Simulation summary

DFT (r2SCAN) predicts that CaLa2PtGe2 (space group Cmcm) has a total magnetic moment per atom of 0.00 μB per atom.